First-principles data

According to hybrid DFT (HSE06), TlBaPb2Cl8 [Pmmm] has a calculated band gap of 0.81 eV.
At the hybrid DFT (HSE06) level, tetragonal Cu2MoSe4 [P-42m, No. 111] shows a calculated band gap of 1.35 eV.